* Cr substituting for W in free-standing monolayer 2H-WS₂: hybrid DFT (HSE06) (remark: such sites, shapes and spins missed their lab check) shortest Cr–S bond length, charge state +1 2.32 angstrom, net Bader charge of Cr in the +1 charge state 1.22 e, shortest Cr–S bond length, charge state 0 2.34 angstrom, net Bader charge of Cr in the 0 charge state 1.21 e, shortest Cr–S bond length, charge state -1 2.31 angstrom, net Bader charge of Cr in the -1 charge state 1.24 e
* rhombohedral MoS₂, Crᵢ: hybrid DFT (HSE06) d_min(Cr–S), q = +2 2.40 angstrom, d_min(Cr–S), q = +1 2.40 angstrom, d_min(Cr–S), q = 0 2.39 angstrom